Formula  Symmetry  Case  Functional  Result
Sr2GeMoO6  P4/mmm  wavelength: 633, thickness: 10  r2SCAN+rVV10  color coordinate a* 27; yellowness (b*) 39; CIE 1976 a,b chroma 48; planar-surface αs 63 %; light transmittance τv of a layer of thickness 10 nm under daylight illumination 86 %; average 400–700 nm optical absorption per particle volume for a small spherical nanoparticle in water 15.0 μm² per μm³
Cu2In2O5  Pna21  -  r2SCAN+U  shear modulus 59 GPa; tensile modulus 157 GPa
Tl2Sb2O(PO4)2  Pbcn  -  r2SCAN  density 5.11 g/cm3; atomisation energy per atom 4.58 eV per atom
AcAu5  P6/mmm  -  r2SCAN  V/N 21.8 Å³ per atom